methyl-functionalized amorphous SiO2 (model of SiOCH) with 2.8 Si-CH3/nm² and 1.4 OH/nm², reaction O-[C3H9Si]* + TiBr4 → O-TiBr3* + [C3H9Si]Br at a full inhibitor layer of (dimethylamino)trimethylsilane (bound by SiMe3(NMe2) + H* → SiC3H9* + C2H7N; 0.7 per nm²), 1.45 nm² cell; r2SCAN+rVV10 (remark: not checked against measurements; one patch of a glass that a learned potential made; the slab may have a lower form); E_TS relative to the separated reactants: 1.39 eV; energy barrier with respect to the adsorbed state: 1.89 eV; E(adsorbed products) − E(separated reactants): -0.21 eV; energy of the separated products relative to the separated reactants: 0.03 eV
a-Si3N4 with 4.3 NH2/nm² and 4.3 NH/nm², reaction [C2H3O2]* + WCl5 → Cl* + [C2H3O2]WCl4 at a full inhibitor layer of acetic acid (bound by AcOH + NH2* → C2H3O2* + NH3; 4.3 per nm²), 1.16 nm² cell; optB88-vdW//r2SCAN+rVV10 (remark: not checked against measurements; its edge-sharing tetrahedra may be unusually reactive; one patch of a glass that a learned potential made; the slab has a lower form); E_TS relative to the separated reactants: 0.12 eV; energy barrier with respect to the adsorbed state: 1.18 eV; energy of the separated products relative to the separated reactants: -0.06 eV